Compound; Symmetry; Theory; Rigidity modulus [GPa]; Young's modulus of elasticity [GPa]; Lateral contraction ratio ν; ρ [g cm⁻³]; B [GPa]; Universal elastic anisotropy index; experimental value
Co2N; Pnnm; r²SCAN; 98.5; 254; 0.29; 7.97; 199; 0.25; density = 7.66 g/cm³ (X-ray density)
AuGeSe; Pca2₁; r²SCAN; 24.4; 66.7; 0.37; 9.14; 84.1; 0.16; -